Simulation summary

When Y2ScRh3Ni6 intermetallic (space group C2/m, #12) is calculated with DFT (PBEsol), the E_mix (ref. ScRhNi2 and YRhNi2, both P4/mmm) is 6.060 meV per atom, the ν_H is 0.322, the polycrystalline longitudinal sound velocity is 5.274 km/s, the polycrystalline transverse sound velocity is 2.702 km/s and the elastic Debye temperature θ_D is 374.0 K.